According to r2SCAN meta-GGA, the Fe-Pd-Pt compound FePd12Pt3 [Im-3m] has a magnetic moment per atom of 0.56 Bohr magnetons per atom.

At the r2SCAN meta-GGA level, BaSc3Ru2Ge [I4/mmm] shows a heat of formation of -0.43 eV/atom.